Simulation summary

Q: What does r2SCAN ΔSCF on r2SCAN+rVV10 geometries give for a B atom (in B2H5; bonded to 3 H and B, and to 2 Rh of the surface; one of 2 alike) of reacted B2H6 (split into B2H5 (on Rh) and H (on Rh)) on bare (111)-oriented rhodium surface (surface coverage 1.01 nm⁻²) (remark: not checked against measurements; other products may be lower)?
A: The core-level B 1s binding-energy shift (relative to B bonded to 4 H and B in gaseous B2H6, after adding the adsorbate-free surface's work function) is -2.73 eV, the initial-state part of the B 1s shift (relative to B bonded to 4 H and B in gaseous B2H6, after adding the adsorbate-free surface's work function) is 0.98 eV and the final-state (screening) part of the B 1s shift (relative to B bonded to 4 H and B in gaseous B2H6, after adding the adsorbate-free surface's work function) is -3.71 eV.

Q: What does HSE06//r2SCAN+rVV10 give for HF/MgO(100) (11.4 molecules nm⁻² adsorbed on the clean surface) (surface unit cell of 1.41 nm²) (remark: a rebuilt layer, which a real surface needn't reach)?
A: The highest occupied level of the slab's upper half (relative to vacuum) is -6.77 eV and the lowest unoccupied level of the slab's upper half (relative to vacuum) is -1.00 eV.